Computed values

- MgIrAgZn in F$\bar{4}$3m: r2SCAN meta-GGA volume-normalized absorption cross section of a small nanosphere in water (400–700 nm) 25 μm²/μm³, volume-normalized absorption cross section of a small nanosphere in water (700–1350 nm) 4.2 μm²/μm³
- NaPbCd2Cl8 in P2/m: r2SCAN+rVV10 net spin moment 0.07 Bohr magnetons per atom